* Cd5Hg2S6Se (Imm2): PET-OMat-S (machine-learned potential) lowest optical phonon at the zone centre (negative if imaginary) 23.24 cm⁻¹
* Ni5Pb (Cmmm), in the Ni5Ge lattice: DFT-PBEsol (remark: without LO-TO splitting) highest zone-center phonon frequency 334 cm-1
* MoPt3 (I4/mmm): DFT-PBEsol volume 14.9 Å³/atom
* Ba2Ag2Bi2Se5S (Pm): DFT-r2SCAN hole mass (harmonic mean over directions) 1.266 m_e, highest zone-centre vibration of the computed cell 209.8 cm⁻¹, energy of mixing from BaAgBiSe3 and BaAgBiS3 in the P21/m structure 2.797 meV/atom
* Mo3W (Fm-3m): PET-OMat-S (machine-learned potential) volume 15.9 Å³/atom
* AuAlTe2 (I-42d): r2SCAN+SOC hole mass (harmonic mean over directions) 0.132 m_e
* La2Al2Se (R-3m): DFT-r2SCAN lattice constant a 4.388 Å, lattice constant c 24.27 Å, density 5.055 g/cm³, mean distance to the nearest neighbour 2.886 Å
* Sc2HfN3 (Immm): rev-vdW-DF2 theoretical band gap 0.00 eV
* In3AlSb2As2 (C2), pressure: 1.5 GPa: SevenNet-l3i5 (machine-learned potential) (remark: without LO-TO splitting) highest zone-center phonon frequency 343 cm-1
* Sn3SeS5 (R3): r2SCAN+D3(BJ) volume 23.6 Å³/atom
* HfPt2Cu (I4/mmm): DFT-PBEsol elastic constant C13 181.4 GPa, elastic constant C33 331.0 GPa, elastic constant C44 105.9 GPa, Drude plasma energy (mean over directions) 5.019 eV, Drude plasma energy (in the basal plane) 4.270 eV, Drude plasma energy (along c) 6.253 eV
* Sb4Se4BrCl3 (Cm): r2SCAN+D3(BJ) hole mass (harmonic mean over directions) 0.937 m_e, highest zone-centre vibration of the computed cell 235.9 cm⁻¹, energy of mixing from SbSeCl and SbSeBr in the P63mc structure 0.809 meV/atom